Calculated properties

Crystal, Case, Functional, Remark, "Log10 of the net rate per site in s⁻¹, ignoring competing reactions (150 °C)", "Log10 of the net rate per site in s⁻¹, ignoring competing reactions (250 °C)", "Log10 of the net rate per site in s⁻¹, ignoring competing reactions (350 °C)"
a-SiO₂ (4.1 OH/nm²), "reaction O-H* + Ru(dmbd)(CO)3 → O-Ru(CO)3(dmbd·H)* (Ru(dmbd)(CO)3 = tricarbonyl(2,3-dimethylbutadiene)ruthenium) at a full inhibitor layer of acetic acid (bound by AcOH + OH* → C2H3O2* + H2O; 3.4 per nm²), less one molecule per cell,, at a gas pressure of 10 Pa, in a 1.45 nm² simulation cell", transition-state theory on rev-vdW-DF2//r2SCAN+rVV10, "not checked against measurements; one patch of a glass that a learned potential made; the product can fall back, so it assumes a further step that takes 1 s; the slab has a lower form; with estimated vibrations", -11.8, -12.4, -12.8